DFT results

| Formula | Symmetry | System | Method | DOS within ~0.4 eV of E_F [states/eV per atom] |
|---|---|---|---|---|
| Sc2Pt4AlSi3 | P-4m2 | Ge substituting for Si (8-fold site), 1 in 12 | MS1 | 0.495 |
| Mg₂Rh | P6̄2m, #189 | indium-on-magnesium substitution (In_Mg) (12-fold site), 1/18 substitution | LDA | 0.356 |
| La₆CO₅ | C2/m, #12 | neutral lanthanum vacancy (V_La) (site 2 of 2), supercell of 36 atoms | optB88-vdW | 0.345 |
| MgLa4Ag2Cu | C2/m | - | r2SCAN+D4 | 0.974 |